DFT results

[r2SCAN+rVV10] Tl₅ScO₄ (P2₁/m, No. 11): density = 9.25 g/cm³, energy above competing phases = 40 meV/atom, cohesive energy = 4.19 eV/atom